At the DFT (r2SCAN) level, Rb2SnO2 [P2_12_12_1] shows an average Rb Bader charge of 0.81 e, an average Sn Bader charge of 1.15 e and an average O Bader charge of -1.38 e.
At the hybrid DFT (HSE06) level, Li3Cr2TiS6 [C2/m] shows a computed lowest direct bandgap of 1.80 eV.
According to r²SCAN+U, V4O7F5 [P1] has an electron mass parallel to the b-axis of 0.95 m_0 and a m_e* along a of 15 m_0.
At the r²SCAN+rVV10 level, TlHgUCl6 [P-31c] shows a mean Bader basin volume V_Bader of Tl of 35.3 Å³, a mean Bader basin volume V_Bader of Hg of 40.2 Å³, a mean Bader basin volume V_Bader of U of 17.5 Å³ and a mean Bader basin volume V_Bader of Cl of 33.3 Å³.
At the DFT (r2SCAN) level, Ni3Zn2In [P4/mmm] shows an unscreened free-electron (Drude) plasma energy of 5.79 eV, a minimum principal-axis bare plasma energy ħω_p,min of 5.70 eV, a lowest bulk plasmon energy of 13.33 eV, a plasmonic quality factor −ε_1/ε_2 at 633 nm of 0.59, a solar-weighted absorptance of an optically thick sample of 40 % and a luminous transmittance T_lum for a 10 nm thin film of 43 %.
According to r²SCAN+rVV10 shifted to the HSE06 gap, RbTl2USe4 [P2/m] has a refractive index in the long-wavelength limit of 2.84, an electronic contribution to the dielectric constant of 8.06, a refractive index n (λ = 589 nm) of 3.12, a Δn (long-wavelength limit) of 0.559, a birefringence at 589 nm of 0.530 and a direct absorption edge (α = 1 μm⁻¹) of 1.20 eV.
At the DFT (r2SCAN) level, Sc2MgAu3 [P4/mmm] shows a real relative permittivity (n² − k²) at 633 nm of -7.8 and an Im(ε) at 633 nm of 11.
According to DFT (r2SCAN), BaPd3 [R-3m] has a magnetic Curie temperature of 34 K, a mean-field estimate of the ordering temperature of 42 K, a Curie–Weiss temperature of 42 K and a spin-wave bandwidth of 334 meV.
At the r²SCAN+rVV10 level, La5C2Br9 [Pnma] shows a mean Bader basin volume V_Bader of La of 22.3 Å³, a mean Bader basin volume V_Bader of C of 14.9 Å³ and a mean Bader basin volume V_Bader of Br of 35.5 Å³.
At the DFT (r2SCAN) level, CaAg2GeF8 [P2/m] shows an effective electron mass at 11° to the ab-plane normal of 0.54 m_0, an electron mass parallel to the b-axis of 0.59 m_0 and an electron effective mass along a direction 11° from [100] of 0.64 m_0.
According to DFT (r2SCAN), FeP3 [P-1] has a V/N of 14 A^3/atom.
At the r²SCAN+rVV10 level, LaYTe2 [R3m] shows a bandwidth of hyperbolic dispersion of 0.00 eV and an absorptive part ε_2 of the interband dielectric function averaged from 800 to 2500 nm of 31.
According to DFT (r2SCAN), TaV3Mn4 [Pmmm] has a mean Bader basin volume V_Bader of Ta of 15.7 Å³, a mean Bader basin volume V_Bader of V of 11.5 Å³ and a mean Bader basin volume V_Bader of Mn of 14.6 Å³.
According to hybrid DFT (HSE06), Na2S·5H2O [Cmcm] has a computed bandgap of 4.8 eV.
At the DFT (r2SCAN) level, K3NaRu2O8 [C2/c] shows a maximum spin moment within an atomic sphere of 0.79 Bohr magnetons and an energy of the lowest competing magnetic order relative to the lowest altermagnetic order of -6.5 meV per magnetic atom.
According to r²SCAN+rVV10, LiHgCl3 [Cmc2_1] has a number of 5d electrons per mercury atom in filled states of 10, a centroid of the occupied Hg 5d PDOS (E_VBM = 0) of -5.22 eV, a number of 3p electrons per chlorine atom in filled states of 5.6 and a centroid of the occupied Cl 3p PDOS (E_VBM = 0) of -1.66 eV.
At the r²SCAN+U level, Ca3NpO6 [R-3] shows a V_zz(Ca) of -2.27 ×10²¹ V/m², an asymmetry parameter η of the Ca EFG tensor of 0.29, an absolute value of eQV_zz/h at the calcium nucleus of 2.24 MHz and a highest pure quadrupole resonance frequency of calcium of 0.475 MHz.
According to DFT (r2SCAN), YCu2Ga5 [Immm] has a shear modulus of 45.6 GPa, a Young's modulus E of 118 GPa, a Poisson's ratio (μ) of 0.29, a density of 7.05 g/cm³, a bulk modulus (K) of 93.3 GPa and a universal anisotropy index (5G_V/G_R + K_V/K_R − 6) of 0.19.
According to r²SCAN + spin-orbit coupling, KBa2RhH8 [P-3m1] has a hole-band spin splitting of 0.00 meV, a VB spin-splitting coefficient α of 0.00 eV Å, a conduction-band spin splitting of 0.00 meV and a conduction-band spin-splitting coefficient α of 0.00 eV Å.
At the r²SCAN+U level, Sr2NiO3F [I4mm] shows a V/N of 13 A^3/atom.
According to DFT (r2SCAN), CmIr2 [Fd-3m] has a shear modulus of 85.0 GPa, a Young's modulus E of 224 GPa, a Poisson's ratio (μ) of 0.32, a density of 19.2 g/cm³, a bulk modulus (K) of 208 GPa and a universal anisotropy index (5G_V/G_R + K_V/K_R − 6) of 0.21.
At the DFT (r2SCAN) level, K3LiMo2O8 [P-3m1] shows a number of 3p electrons per potassium atom in filled states of 6.0, a centroid of the occupied K 3p PDOS (E_VBM = 0) of -10.95 eV, a number of 4d electrons per molybdenum atom in filled states of 3.5, a centroid of the occupied Mo 4d PDOS (E_VBM = 0) of -3.15 eV, a number of 2p electrons per oxygen atom in filled states of 4.9 and a centroid of the occupied O 2p PDOS (E_VBM = 0) of -1.43 eV.
At the DFT (r2SCAN) level, Ca2RhIr3Ge4 [P-4m2] shows a L* (CIELAB colour) of 79, a CIELAB a* of 3, a CIELAB yellow-blue coordinate b* of 6 and a chroma in the CIE L*a*b* colour space of 6.
At the DFT (r2SCAN) level, KZnSeF [P6_3mc] shows a V/N of 22 A^3/atom.
According to r²SCAN+rVV10, CoPtTe4 [P2/m] has a bulk modulus K of 56 GPa.
According to r²SCAN+U, Li5VCl8 [Cmmm] has a CBM effective mass of 15.00 m_0.
According to DFT (r2SCAN), MoRhIr2 [Amm2] has a computed bandgap of 0.0 eV.
According to DFT (r2SCAN), Hf2CuSb3 [P-4m2] has a density of states at the Fermi level of 0.49 per eV per atom.
According to DFT (r2SCAN), KMoO2(PO4) [Fddd] has an electron DOS mass m_de of 6.4 m_0, a conduction band effective density of states N_c at 300 K of 4e+20 cm⁻³, an energy offset of the second conduction band from the first of 0.00 eV, a hole effective mass m_h* of 7.4 m_0, a density-of-states mass m_d* for holes of 5.2 m_0 and a VB effective density of states at 300 K of 3e+20 cm⁻³.
According to DFT (r2SCAN), LaZr2 [Cmcm] has a N_5d(E_F) of La in states/(eV·La atom) of 0.60, a N_4f(E_F) of La in states/(eV·La atom) of 0.090 and a N_4d(E_F) of Zr in states/(eV·Zr atom) of 0.51.
At the DFT (r2SCAN) level, Pd3Ag [Cmmm] shows a shear modulus of 51.6 GPa, a Young's modulus E of 140 GPa, a Poisson's ratio (μ) of 0.35, a density of 11.5 g/cm³, a bulk modulus (K) of 160 GPa and a universal anisotropy index (5G_V/G_R + K_V/K_R − 6) of 1.1.
At the DFT (r2SCAN) level, BaSrAu4 [Immm] shows a computed bandgap of 0.0 eV.